Simulation summary

Task: estimate the r2SCAN-D4/SMD//B3LYP-D4 with no outer waters result for the reaction of [Sn(OH)4(H2O)2] with C2H5NO2 in water to give [Sn(C2H4NO2)(OH)3(H2O)] and 2 H2O (ligand, in any protonation state: glycinate) (remark: not checked against measurements, and ωB97M-V/SMD's mean absolute error on binding constants is 8.1 log units).
Answer: base-10 logarithm of the equilibrium constant at 25 °C 7.6

Task: estimate the r2SCAN + Landauer transport result for P on the Ni site at the (101) twin boundary in MnP-type NiSi (solute concentration per unit boundary area: 0.99 nm⁻²) (remark: this method missed its lab check on pure metals' clean boundaries; a lower structure may exist; may not be converged).
Answer: additional specific resistance due to the solute -0.050 fΩ m², RA 1.63 fΩ m², R̄ 50.4 % and Landauer G/A 0.3095 ×10¹⁵ S/m²

Q: What does rev-vdW-DF2//r2SCAN+rVV10 give for the reaction O(surface) + F2(g) → 2 F(surface) + 1/2 O2(g) on fluorinated α-Al2O3(0001) surface bearing 15.3 bridging F/nm², after 1.5 O/nm² were each substituted by 2 F (simulation cell with a 1.37 nm² cross-section parallel to the surface) (remark: not checked against measurements; a rebuilt layer, which a real surface needn't reach)?
A: The integral reaction energy at this coverage, averaged from zero coverage is -3.11 eV.

Q: What does DFT (r2SCAN) give for an O atom (bonded to 3 Ga; 3.25 Å from the defect) at interstitial H (charge -1; as H on metal; nearest metals Ga at 1.6 Å, Zn at 1.8 Å, Ga at 3.0 Å, Ga at 3.3 Å and Zn at 3.4 Å) in amorphous In-Ga-Zn-O (In:Ga:Zn = 1:3:2) (remark: not checked against measurements; a learned potential made the glass; usually not the lowest form at this charge; without the cell's charged background, about 0.2 eV higher per unit of positive charge; with the core hole its sign may differ)?
A: The ΔE_B(O 1s, initial state) with respect to the pristine-film O average is -0.29 eV and the ΔE_B(O 1s, initial state) with respect to the same site in the defect-free cell is -0.04 eV.

Task: estimate the DLPNO-CCSD(T)/CBS//B3LYP-D4 plus ωB97M-V/SMD solvation result for Si-O bond breaking by H2O in the water-solvated Si(OSiH3)2F-OSiH3 cluster model of SiO2 (in neat water with 3 additional explicit waters, associative route) (remark: this method missed its lab check; in ωB97M-V/SMD it lies below a neighboring minimum, so is no barrier from that side).
Answer: Gibbs free energy of TS3 (H transfer) relative to the separated reactants at 25 °C 68.9 kJ/mol

Task: estimate the RPBE//rev-vdW-DF2 result for bond scission in CH3CH2CH2CH3* yielding CH3CH2CH2CH2* + H* on hexagonal MoSi2(10-11) terminated by Si atoms.
Answer: E_TS − E(gas-phase reactant) 1.87 eV

Q: What does r2SCAN-D4//PBE0-D3(BJ) give for the gas-phase reaction Si(allyl)Me3 → SiMe3 + allyl (remark: not checked against measurements)?
A: The bond dissociation energy at 298 K (as an enthalpy) is 282.5 kJ/mol.

Task: estimate the DD-PBE0 on HSE06 geometries result for a substitutional carbon impurity at the oxygen site next to a hydrogen interstitial defect in ordered Hf0.5Zr0.5O2 (Pc) (polar orthorhombic phase, Hf and Zr in alternate (001) planes, charge 0, spin 1/2, on the O site with 2 Hf and 1 Zr at a mean 2.11 Å, about C1 symmetry, nucleus: Hf with 6 O at 2.07 to 2.23 Å, 1 C at 2.15 Å and 1 H at 2.54 Å, 2.15 Å from the atom with the most spin) (remark: this charge is never the stable one).
Answer: integrated spin magnetization in the atom's Voronoi volume 0.005 electrons

Q: What does r2SCAN+rVV10 give for the reaction O-H* + MoO2Br2 → O-MoO2Br* + HBr at a full inhibitor layer of acetic acid (bound by AcOH + OH* → C2H3O2* + H2O; 3.4 per nm²), less one molecule per cell, on amorphous SiO2 surface with an OH density of 4.1 nm⁻² (cell footprint 1.45 nm²) (remark: not checked against measurements; one patch of a glass that a learned potential made; the slab has a lower form)?
A: The transition-state energy relative to the separated reactants is 0.06 eV, the barrier height measured from the adsorbed state is 0.90 eV, the TS energy on the inhibited surface relative to that on the uninhibited surface, each at its best site is 0.11 eV, the reaction energy from the separated reactants to the adsorbed products is -0.26 eV and the ΔE_rxn (separated reactants → separated products) is 0.13 eV.

Q: What does LAK on r2SCAN geometries give for a Zn atom (bonded to 4 O; 2.88 Å from the defect) at an O vacancy holding one H (charge +1; as H on metal; the missing O was bonded to 2 In, 1 Ga and 1 Zn; nearest metals Ga at 1.6 Å, Zn at 2.0 Å, In at 2.2 Å, In at 2.6 Å and Zn at 3.3 Å) in a-InGaZnO4 (cooling rate 3 K/ps) (remark: such values missed their lab check; a learned potential made the glass)?
A: The C_Q(⁶⁷Zn) is 17.1 MHz.

Q: What does PBE0-D3(BJ) give for the gas-phase reaction BCl2(NEt2) → BCl2(NHEt) + C2H4 (remark: not checked against measurements)?
A: The enthalpy change of the reaction at 298 K is 90.3 kJ/mol and the entropy change of the reaction at 298 K and 1 bar is 177 J/(mol K).

Task: estimate the r2SCAN+rVV10 result for a free-standing (100) film of 12 cation layers cut from anatase (I41/amd) TiO2 (bare) (remark: not checked against measurements).
Answer: cation sublattice layer spacing L7–L8 (L1 at the face with the higher vacuum level E_vac) 1.825 Å, cation sublattice layer spacing L8–L9 (L1 at the face with the higher vacuum level E_vac) 1.976 Å, cation sublattice layer spacing L9–L10 (L1 at the face with the higher vacuum level E_vac) 1.763 Å, cation sublattice layer spacing L10–L11 (L1 at the face with the higher vacuum level E_vac) 2.095 Å and cation sublattice layer spacing L11–L12 (L1 at the face with the higher vacuum level E_vac) 1.625 Å